Calculated properties

## α-cristobalite SiO2(101) with 4.9 single silanols per nm², band of the bend of OH bonded to Si (mixed with the Si-O stretch of OH bonded to Si; one mode per cell) at the reacting site before the step O-Hf(OMe)3* → O-HfH(OMe)2* + H2C=O (earlier: Hf(OMe)4 monomer binds at O-H and loses OMe as MeOH), 1.6 nm² cell
DFT-PBEsol results
remark: not checked against measurements; rough, from few k-points
in-plane infrared intensity I<sub>x</sub> + I<sub>y</sub> per cell: 170 km/mol

## β-Si<sub>3</sub>N<sub>4</sub>(0001) with surface densities of 6.0 nm⁻² for NH<sub>2</sub> and 6.0 nm⁻² for NH, band of the antisymmetric Si-N stretch of N bonded to two C and Si (mixed with the symmetric N-C stretch of CH3 bonded to N; one mode per cell) at the reacting site after the step N-H* + SiMe2(NMe2)2 → N-SiMe(NMe2)2* + CH4, 1.5 nm² cell
DFT-PBEsol results
remark: not checked against measurements; the product may have lower forms; rough, from few k-points
in-plane infrared intensity I<sub>x</sub> + I<sub>y</sub> per cell: 0.7 km/mol

## bare Si(001)-2×1, band of the symmetric Sn-H stretch of SnH2 bonded to Ge (one mode per cell) at the reacting site after the step SnH4(g) → SnH3* + H* (at neighbouring atoms of two dimers in one row (bare Si and bare Ge)), 2.4 nm² cell
DFT-PBEsol results
remark: not checked against measurements; the product may have lower forms; rough, from few k-points
in-plane infrared intensity I<sub>x</sub> + I<sub>y</sub> per cell: 150 km/mol

## a-InGaZnO<sub>4</sub> (6.9 OH/nm²), band of the torsion of CH3 bonded to C (2 modes per cell) at the reacting site before the step O-H* + O-SiH2(NHtBu)* → (O)2SiH2* + tBuNH2 (earlier: SiH2(NHtBu)2 binds at O-H and loses NHtBu as tBuNH2), 1.2 nm² cell
r2SCAN+rVV10 results
remark: not checked against measurements; one small patch, and a learned potential made the glass
absolute IR intensity A per cell (E-field perpendicular to the surface): 0.0 km/mol